Simulation summary

Task: estimate the PBEsol result for the coincidence interface of CoAl(110) with Si-terminated 3C-SiC(111) (matched at 8:11 surface cells, rotated by 12.4°, SiC strained by 3.1% and -3.3%) (remark: not checked against measurements; an idealized interface; the interface was relaxed in a higher electronic state; its electronic or magnetic state is unsure).
Answer: work of separation for cohesive failure in the CoAl, leaving its interfacial layer bonded to the other side 4.30 J/m²